HSE06 run on K6Au2SeS3 (space group R3, no. 146) (remark: doubtful: it includes the strain energy of another functional's geometry) finished: mixing enthalpy with respect to R-3c K3AuSe2 and R-3c K3AuS2 = 1.448 meV atom⁻¹